Computed values

When octafluorocyclobutane adsorbed on a free monolayer of WSe2 (coverage 0.66 per nm², intact) is calculated with r²SCAN+rVV10, the shortest nonbonded distance from adsorbate F to surface Se is 3.35 Å.